We ran DFT-PBEsol on Si2CGe (Fmm2) (-2.4% uniaxial strain along [001], other dimensions held) and found that its N(E) within ~0.2 eV of E_F is 0.061 states/eV per atom, its strain energy E_s is 5.873 meV atom⁻¹ and its σ (uniaxial, tension positive) is -4.869 GPa.
We ran DFT-r2SCAN on delta′-niobium(III) nitride (-0.75% uniaxial strain along [1-100]) and found that its N(E) within ~0.2 eV of E_F is 0.181 states/eV per atom, its average electron speed at the Fermi level is 4.464 10⁵ m/s, its strain energy E_s is 0.990 meV atom⁻¹ and its σ (uniaxial, tension positive) is -3.938 GPa.